Computed values

Ag2 S5 Sr2 Zr1 in C2/m, monoclinic by r2SCAN → volume 22.6 Å³ per atom
Co1 O2 in I4/m, tetragonal by r²SCAN+rVV10 → theoretical minimum direct band gap 0.12 eV
K4 O4 Pb1 in I-4, tetragonal, spin-unpolarized by PBE → formation energy per atom -1.16 eV/atom
K1 Na1 Pt4 Si2 in P4/mmm, tetragonal, spin-unpolarized by r2SCAN → crystallographic density D_x 9.26 g/cm^3, atomisation energy per atom 4.67 eV/atom, electronic density of states at the Fermi level N(E_F) 0.20 per eV per atom